Simulation summary

formula	symmetry	theory	remark	result
LaPoBr	Pnma	r2SCAN+rVV10	-	average partial charge on lanthanum by Bader partitioning 1.79 e; average partial charge on polonium by Bader partitioning -1.04 e; average partial charge on bromine by Bader partitioning -0.75 e
Cs<sub>3</sub>B<sub>6</sub>H<sub>12</sub>S<sub>4</sub>Br	P6<sub>3</sub>mc	HSE06	-	calculated band gap E<sub>g</sub> 6.0 eV
Fr<sub>2</sub>Cd<sub>2</sub>S<sub>3</sub>	C2/m	r2SCAN+rVV10	-	mean atomic volume 32 Å3/atom
Y<sub>3</sub>PdZn<sub>8</sub>	R3m	r²SCAN	-	density of states at the Fermi energy 0.43 per eV per atom
Sr4InO5	I4	r²SCAN	-	worst-axis ρ<sub>0λ</sub> 569 ×10⁻¹⁶ Ω m²
Mn<sub>3</sub>Pt<sub>12</sub>Si	P4/mmm	r²SCAN	-	Mn 3d partial density of states at the Fermi level per eV per Mn atom 0.20; Pt 5d partial density of states at the Fermi level per eV per Pt atom 0.76; Si 3p partial density of states at the Fermi level per eV per Si atom 0.12
Ti<sub>3</sub>PdN	Pm-3m	r²SCAN	-	wavelength at the reflectance minimum 460 nm; reflectivity at the dip wavelength 44 %
LaCuGa<sub>2</sub>Al	I-4m2	r²SCAN	metallic, and in good metals electrons carry most of the heat	electronic thermal conductivity from the Wiedemann–Franz law at 300 K 38 W/m-K; ratio of bulk to shear moduli (K/G) 1.60; speed of sound (longitudinal) 5.02 km/s; shear-wave speed c<sub>s</sub> 2.93 km/s; average sound speed v<sub>avg</sub> 3.25 km/s; θ<sub>D</sub> 361 K; minimum lattice thermal conductivity 0.84 W/m-K
Sr<sub>3</sub>ZrTi<sub>2</sub>O<sub>9</sub>	C2/m	r²SCAN	-	electron occupation of the 4d subshell per zirconium atom 1.8; mean energy of the filled zirconium 4d states measured from the valence band edge -3.09 eV; electron occupation of the 3d subshell per titanium atom 2.0; mean energy of the filled titanium 3d states measured from the valence band edge -3.07 eV; electron occupation of the 2p subshell per oxygen atom 5.1; mean energy of the filled oxygen 2p states measured from the valence band edge -1.99 eV
Zr<sub>3</sub>Cr<sub>2</sub>Ga<sub>6</sub>	Pmmn	r²SCAN	-	bulk modulus B<sub>0</sub> 107 GPa
Ag<sub>3</sub>TaF<sub>8</sub>	C222	r2SCAN+rVV10	-	n-type DOS effective mass 0.84 mₑ; conduction-band effective DOS at 300 K 1.9e+19 per cm³; energy separation to the next conduction band 1.54 eV; hole effective mass 7.2 mₑ; hole DOS mass m<sub>dh</sub> 12 mₑ; effective density of states in the valence band at 300 K 1.1e+21 per cm³
La<sub>2</sub>RuAuN	P4/mmm	r²SCAN	-	unscreened plasma energy of the conduction electrons 4.39 eV; minimum Drude plasma frequency over polarization directions 4.30 eV; lowest plasmon excitation energy 11.77 eV; LSPR quality factor −ε′/ε″ (λ = 633 nm) 0.23; α<sub>s</sub> (opaque sample) 43 %; visible light transmittance of a 10 nm film 30 %